{"compound": "33R-SiC", "space_group": "R3m", "system": "-0.8% strain applied along the [0001] axis", "method": "DFT-PBEsol", "hole effective mass (harmonic mean over directions) [m_e]": 0.634, "total energy per atom referenced to zero strain [meV atom⁻¹]": 1.111, "applied uniaxial stress (σ > 0 for tension) [GPa]": -4.326, "observed": "unstrained SiC (phase not stated): hole mass = 1 m_e (mean value)"}
{"compound": "SnGeSiN₄", "space_group": "Pm", "method": "DFT-PBE", "remark": "doubtful", "hole effective mass (harmonic mean over directions) [m_e]": 1.849}
{"compound": "YScN₂", "space_group": "P3m1", "method": "DFT-PBE", "hole effective mass (harmonic mean over directions) [m_e]": 0.468, "Hill-averaged shear modulus GH [GPa]": 49.13, "E_VRH [GPa]": 130.7, "c11 [GPa]": 179.2, "c12 [GPa]": 133.6}
{"compound": "ZrHfBa₂O₆", "space_group": "Fm-3m", "method": "DFT-PBEsol", "remark": "doubtful", "hole effective mass (harmonic mean over directions) [m_e]": 1.162}
{"compound": "In2GaAlO6", "space_group": "Cm", "system": "-1% biaxial strain in the (001) plane", "method": "DFT-PBEsol", "hole effective mass (harmonic mean over directions) [m_e]": 2.492, "total energy per atom referenced to zero strain [meV atom⁻¹]": 1.851, "⟨σ∥⟩ (tension positive) [GPa]": -2.287}
{"compound": "Sn₂ZnMgO₆", "space_group": "R3", "method": "vdW-DF-C09", "hole effective mass (harmonic mean over directions) [m_e]": 2.056}
{"compound": "GeSnO2", "space_group": "P4mm", "method": "rev-vdW-DF2", "hole effective mass (harmonic mean over directions) [m_e]": 1.133}
{"compound": "WO3", "space_group": "P4/nmm", "system": "-1% biaxial strain in the (100) plane", "method": "PBE+SOC", "remark": "doubtful", "hole effective mass (harmonic mean over directions) [m_e]": 1.687}
{"compound": "Al₂GaInN₄", "space_group": "Pm", "method": "DFT-PBEsol", "hole effective mass (harmonic mean over directions) [m_e]": 1.046}
{"compound": "Ge₇C₅", "space_group": "R3", "method": "DFT (LDA)", "hole effective mass (harmonic mean over directions) [m_e]": 0.289}
{"compound": "InGaAlP3", "space_group": "P3m1", "system": "-1% biaxial strain in the (0001) plane", "method": "DFT-PBE", "hole effective mass (harmonic mean over directions) [m_e]": 0.262}
{"compound": "forsterite (Mg₂SiO₄)", "space_group": "Pnma", "system": "+1.6% axial strain along [100] at fixed cross-section", "method": "DFT-r2SCAN", "hole effective mass (harmonic mean over directions) [m_e]": 2.220, "total energy per atom referenced to zero strain [meV atom⁻¹]": 1.415, "applied uniaxial stress (σ > 0 for tension) [GPa]": 3.213}
{"compound": "GaAl₂In₃N₆", "space_group": "P31m", "method": "DFT-PBEsol", "hole effective mass (harmonic mean over directions) [m_e]": 0.336}
{"compound": "Cd3Ga2SnO8", "space_group": "Cm", "system": "+1.2% biaxial strain in the (001) plane", "method": "DFT (LDA)", "remark": "doubtful", "hole effective mass (harmonic mean over directions) [m_e]": 1.841}
{"compound": "MgPbSe₂", "space_group": "R3m", "method": "rev-vdW-DF2", "hole effective mass (harmonic mean over directions) [m_e]": 0.886}
{"compound": "ZnPbCs₂Br₆", "space_group": "Pmm2", "method": "BLYP+D3", "hole effective mass (harmonic mean over directions) [m_e]": 0.332}